DFT results

Calculations on a sheet of In6Te5S with HSE06 (remark: doubtful: it includes the strain energy of another functional's geometry) yield an E_mix (reference: InTe and InS sheets of the same type) of 8.404 meV atom⁻¹.